First-principles data

Formula; Space group; Case; Theory; Remark; Result
Al2 In1 P1 Sb2(11-20) surface; P3m1; 8.5-Å-thick slab; HSE06; -; computed band gap 1.43 eV
Cu1 Pt1 Sb1; F-43m; -; r²SCAN; -; lattice constant a 6.093 Å
Os1 Sb1 Te1(001) surface; P21/c; 9.2-Å-thick slab; optB88-vdW; -; work function 4.72 eV
ordered Hf0.25Zr0.25Ti1.5Pd2InSb; C2; -; r²SCAN; -; formation energy -0.65 eV/atom
Al5 Ni4 Ru1; P4/mmm; -; MACE-MPA-0 (machine-learned potential); -; volume 12.4 Å³/atom
In1 Mg1 Rh1 Zr1; F-43m; Mg_Zr^0, 32-atom host supercell; r²SCAN; doubtful: the moment doesn't fit the electron count, so bands are partly filled on this k-mesh; "net spin moment of the cell 1.704 μB; largest spin moment on one atom 0.104 μB"
Ca1 Co1 F4(101) surface; I41/a; 9.4-Å-thick slab; PBEsol; -; electron affinity 3.29 eV
Ca1 Mg1 Y1 Zn1; P4mm; -; PET-OMAD-S (machine-learned potential); -; volume 25.3 Å³/atom
FePt3Ga; C2/c; (010) surface, 14.5 Å film; PBEsol+DMFT; -; computed band gap 0.00 eV
Gd1 Ni2 O4; I41/a; Zn_Ni, 1 out of 8; HISS; -; "net spin moment of the cell 32 μB; largest spin moment on one atom 6.936 μB"
Ba1 Ge1 P2; I-42d; -; PBEsol; -; computed band gap 0.35 eV
Mo3VSe7Te; P3m1; -; rVV10; -; "elastic constant C13 14.40 GPa; elastic constant C33 53.87 GPa; elastic constant C44 12.90 GPa; largest spin moment on one atom 0.922 μB; Poisson's ratio (Hill average) 0.251"